Simulation summary

## gas-phase dissociation BMe2Br → BMeBr + CH3
r2SCAN-D4//ωB97X-D3(BJ) results
remark: not checked against measurements
bond dissociation energy at 0 K: 4.12 eV